A Pd-on-Ga substitution (Pd_Ga) in β-gallium sesquioxide (charge -1, spin 1, on the Ga site with 6 O at a mean 2.00 Å, about Cs symmetry, nucleus: Pd with 6 O at 2.12 to 2.24 Å, part of the defect and with the most spin) was studied in r2SCAN on HSE06 geometries (remark: transition-metal guests' couplings missed their lab check; the orbital term is left out, and may be large), where its isotropic ¹⁰⁵Pd hyperfine coupling a equals 113 MHz and its axial ¹⁰⁵Pd hyperfine coupling b (A∥ = a + 2b) equals 3.03 MHz.